Simulation summary

## TiZr4Zn3 (space group P4/mmm)
r²SCAN-L results
remark: doubtful: it relaxed to a cell whose proportions differ from the given one's by over 8%
mean atomic volume: 19.0 Å³ per atom

## CuAl3As2Te2 (space group P-4m2), on the lattice of CuGa3As2Te2
DFT (PBEsol) results
theoretical E_g (direct): 0.752 eV